Simulation summary

* orthorhombic Na₃VO₄ [Pmn2₁]: r2SCAN+U volume 15 Å³ per atom
* BeMnCl4 [I-4]: r2SCAN+U formation energy -1.6 eV per atom
* monoclinic CaFe₂Ge₂ [C2/m]: GGA-PBE density 5.85 g/cm³, energy above competing phases 17 meV/atom, cohesive energy 4.16 eV/atom, states at Fermi level 0.70 per eV per atom
* Hf2SnO6 [P21/c]: r2SCANh formation energy -3.1 eV per atom